Within r2SCAN+rVV10, hexagonal potassium bismuthide [P6₃/mmc] is found to have a magnetic moment per atom of 0.00 Bohr magnetons per atom. Within r2SCAN, Cd₂O(OH)₂ [P3̄m1] is found to have a high-frequency dielectric constant ε∞ (r2SCAN) of 3.94. NaOs₂P₂ [I4/mmm] was studied in r2SCAN, where its intrinsic resistivity at 300 K equals 38.2 μΩ cm. Within r2SCAN, NaHfZr2N4 [Cmmm] is found to have a volume of 12.0 Å3/atom.